Crystal, Space group, System, Functional, Remark, Work function φ [eV]
AgAu8Pd2, -, "film, in (110) orientation,, roughly 8 angstroms thick, using the ordered phase's crystallographic axes", DFT (PBEsol), -, 5.12
Sc6NiGa5, Cmmm, "(010) surface, 6.9 Å film", r²SCAN+rVV10, doubtful: the result may have an error that comes from the set-up or the analysis, 4.29
L12-ordered Pt3Cr, -, "(311) surface, film thickness 7.0 Å", DFT (r2SCAN), -, 5.16
PtLa3Te2, I4/mmm, "(100) surface, film thickness 8.9 Å", DFT (PBEsol), -, 3.08
AuPt2, -, "film, in (0001) orientation,, parent-cubic {111} orientation, thickness of about 14 Å, with replacement of the outermost platinum by palladium", r²SCAN+SOC, -, 5.20
Zn2Ag2Ca, I4/mmm, "(100) surface, film thickness 6.3 Å", DFT (PBEsol), -, 3.81
Ni2YbSi2, I4/mmm, "(100) surface, film thickness 7.8 Å", DFT (PBEsol), -, 4.21
Al2CuAu6, Fmmm, "(001) surface, film thickness 18.6 Å", r²SCAN+SOC, -, 4.79